First-principles data

bare Si(111)-(2×2) with adatoms and rest atoms, etch step NF3(g) → F (on 1 Si) + NF2 (on 1 Si) (NF3 breaking its N-F bond), 1.54 nm² cell; RPBE//r2SCAN+rVV10 (remark: not checked against measurements); barrier height measured from the adsorbed state: 0.27 eV; energy of the transition state relative to the isolated reactants: 0.38 eV; barrier height for the reverse reaction: 4.54 eV; effective barrier, defined as the largest rise from any state to a later state: 0.38 eV
hexagonal La2O3 in P-3m1, F on O's site next to Hf on La's site, charge -1, spin 1/2, on the O site with 6 La at a mean 2.73 Å, about C1 symmetry; DFT-HSE06 (remark: the cell is far too small for this state); sum of F atomic spin populations: 0.00 electrons; sum of Hf atomic spin populations: 0.00 electrons; sum of La atomic spin populations: 0.54 electrons; sum of O atomic spin populations: 0.45 electrons
perovskite SrZrO3 with 2 Gd for Sr and 1 Sr vacancy in 8 formula units, lowest arrangement found, stress-free, space group Pm; DFT-PBEsol (remark: not checked against measurements); minimum Γ-point optical phonon wavenumber (39-atom cell, without LO/TO splitting): 61 1/cm; highest Γ-point optical phonon frequency (39-atom cell, without LO-TO splitting): 777 1/cm
zinc-blende CdTe in F-43m, Os on Cd's site, net spin 0 μB at charge +2 and 1 μB at charge +1; DFT-HSE06 (remark: such values missed their lab check); Franck–Condon relaxation energy in charge state +2 after a vertical transition from charge state +1: 0.28 eV; dimensionless Huang–Rhys coupling constant S for the defect relaxing in charge state +2 from its charge +1 geometry: 32; effective vibrational energy ħΩ of the charge +2 state along the +2/+1 configuration coordinate: 8 meV; Franck–Condon relaxation energy in charge state +1 after a vertical transition from charge state +2: 0.28 eV; dimensionless Huang–Rhys coupling constant S for the defect relaxing in charge state +1 from its charge +2 geometry: 30; effective vibrational energy ħΩ of the charge +1 state along the +2/+1 configuration coordinate: 8 meV